Computed values

r²SCAN + SOC gives positive charge carriers (holes) in orthorhombic sodium chromate [Cmcm] a thermopower at 300 K for a doping level of 1e+18 cm⁻³ of 670 uV/K, a thermopower at 300 K for a doping level of 1e+19 cm⁻³ of 472 uV/K, a thermopower at 300 K for a doping level of 1e+20 cm⁻³ of 279 uV/K and a thermopower at 300 K for a doping level of 1e+21 cm⁻³ of 127 uV/K.